compound, symmetry, system, method, reduction limit V_red (vs. Al) [V], first-step Al uptake capacity [mAh/g]
La₇Ta₃W₄O₃₀, #2, metal: Al, HSE06, 1.12, 118